Simulation summary

Task: estimate the PBEsol on HSE06 geometries result for the model's only Hf atom bonded to eight O in the amorphous HfO2 in a stack of amorphous HfO2 on amorphous Al2O3 (remark: atoms' shifts narrowly missed their lab check; one small model of the interface; the frozen core made Hf's shifts 21% too large in test molecules).
Answer: hafnium 4f core-level binding-energy shift (initial state) from the average over the amorphous HfO2 interior 0.40 eV